Calculated properties

We ran PBEsol+D3 on monoclinic Rb<sub>2</sub>SiGeH<sub>6</sub> [Pm] and found that its calculated band gap is 2.02 eV.
When rhombohedral ZnGeO<sub>3</sub> [R-3] (on the lattice of ZnSnO3) is calculated with r²SCAN-L, the calculated band gap is 1.36 eV.
When SbAsOS2 [Cmc21] is calculated with DSH, the calculated band gap is 1.54 eV.
When In3Ga2P2Sb3 [C2] (+1.6% biaxial strain in the (010) plane, other dimensions held) is calculated with HISS, the calculated band gap is 1.08 eV.